Calculated properties

Within rev-vdW-DF2, the reaction Mo((CH3)3CN)2(N(CH3)2)2(g) + 12 HCOOH(g) → Mo(s) + 24 CO(g) + 27 H2(g) + 2 N2(g) (remark: this method missed its lab check, putting depositions too far uphill) is found to have an electronic reaction energy of 35.28 eV, a reaction free energy with each gas at 1 bar (200 °C) of 2.57 eV, a reaction free energy with each gas at 1 bar (300 °C) of -2.83 eV and a reaction free energy with each gas at 1 bar (400 °C) of -8.27 eV.
Within RPBE//rev-vdW-DF2, the reaction Ru(CH3)Cp(CO)2(g) + 8 O2(g) → Ru(s) + 6 CO2(g) + 2 CO(g) + 4 H2O(g) (remark: this method missed its lab check, putting depositions too far uphill) is found to have an electronic reaction energy of -31.46 eV, a reaction free energy with each gas at 1 bar (200 °C) of -33.15 eV, a reaction free energy with each gas at 1 bar (300 °C) of -33.52 eV and a reaction free energy with each gas at 1 bar (400 °C) of -33.90 eV.
the reaction Rh(CH2CHCH2)(CO)2(g) → Rh(s) + 3/2 C2H2(g) + 2 CO(g) + H2(g) was studied in rev-vdW-DF2 (remark: this method missed its lab check, putting depositions too far uphill), where its electronic reaction energy equals 4.58 eV, its reaction free energy with each gas at 1 bar (200 °C) equals 1.88 eV, its reaction free energy with each gas at 1 bar (300 °C) equals 1.40 eV and its reaction free energy with each gas at 1 bar (400 °C) equals 0.92 eV.
the reaction IrH(PF3)4(g) + CH3OH(g) + 7/4 O2(g) → Ir(s) + 4 PF3(g) + CO2(g) + 5/2 H2O(g) was studied in rev-vdW-DF2 (remark: this method missed its lab check, putting depositions too far uphill), where its electronic reaction energy equals -5.68 eV, its reaction free energy with each gas at 1 bar (200 °C) equals -8.59 eV, its reaction free energy with each gas at 1 bar (300 °C) equals -9.15 eV and its reaction free energy with each gas at 1 bar (400 °C) equals -9.71 eV.
the reaction Ti(CH3CH(CH3)O)4(g) + 4 SiHCl3(g) → TiSi2(s) + 2 SiCl4(g) + 4 CH3C(CH3)O(g) + 2 H2(g) + 4 HCl(g) was studied in rev-vdW-DF2 (remark: this method missed its lab check, putting depositions too far uphill), where its electronic reaction energy equals 8.51 eV, its reaction free energy with each gas at 1 bar (200 °C) equals 2.98 eV, its reaction free energy with each gas at 1 bar (300 °C) equals 1.99 eV and its reaction free energy with each gas at 1 bar (400 °C) equals 1.00 eV.
Within RPBE//rev-vdW-DF2, the reaction 2 RuAl(s) + Ru(chd)(CO)3(g) → Al2O3(s) + 3 Ru(s) + 7 C(s) + 2 CH4(g) (chd: 1,3-cyclohexadiene) (remark: this method missed its lab check, putting depositions too far uphill) is found to have an electronic reaction energy of -8.23 eV, a reaction free energy with each gas at 1 bar (200 °C) of -8.06 eV, a reaction free energy with each gas at 1 bar (300 °C) of -8.02 eV and a reaction free energy with each gas at 1 bar (400 °C) of -7.95 eV.
Within rev-vdW-DF2, the reaction 3 Ir(CH2CHCH2)(CO)3(g) + 10 SiH3Cl(g) → Ir3Si5(s) + 3 CH3CHCH2(g) + 5 SiCl2(g) + 9 CO(g) + 27/2 H2(g) (remark: this method missed its lab check, putting depositions too far uphill) is found to have an electronic reaction energy of 4.91 eV, a reaction free energy with each gas at 1 bar (200 °C) of -6.66 eV, a reaction free energy with each gas at 1 bar (300 °C) of -8.86 eV and a reaction free energy with each gas at 1 bar (400 °C) of -11.06 eV.
the net ALD reaction TaI₅(g) + 13/4 SiH₄(g) → TaSi₂(s) + 13/2 H₂(g) + 5/4 SiI₄(g) was studied in RPBE//rev-vdW-DF2 (remark: this method missed its lab check, putting depositions too far uphill), where its electronic reaction energy equals -1.10 eV, its reaction free energy with each gas at 1 bar (200 °C) equals -2.94 eV, its reaction free energy with each gas at 1 bar (300 °C) equals -3.28 eV and its reaction free energy with each gas at 1 bar (400 °C) equals -3.63 eV.
the reaction WCl₅(g) + 9/2 SiH₃N(CH₃)₂(g) → WSi₂(s) + 9/2 HN(CH₃)₂(g) + 5/2 SiCl₂(g) + 9/2 H₂(g) was studied in rev-vdW-DF2 (remark: this method missed its lab check, putting depositions too far uphill), where its electronic reaction energy equals 0.07 eV, its reaction free energy with each gas at 1 bar (200 °C) equals -3.43 eV, its reaction free energy with each gas at 1 bar (300 °C) equals -4.15 eV and its reaction free energy with each gas at 1 bar (400 °C) equals -4.87 eV.
the reaction Co(acac)3(g) + 2 SiH4(g) → CoSi2(s) + 6 C2H4(g) + 3 CO2(g) + 5/2 H2(g) (acac: acetylacetonate) was studied in rev-vdW-DF2 (remark: this method missed its lab check, putting depositions too far uphill), where its electronic reaction energy equals 2.32 eV, its reaction free energy with each gas at 1 bar (200 °C) equals -4.11 eV, its reaction free energy with each gas at 1 bar (300 °C) equals -5.35 eV and its reaction free energy with each gas at 1 bar (400 °C) equals -6.59 eV.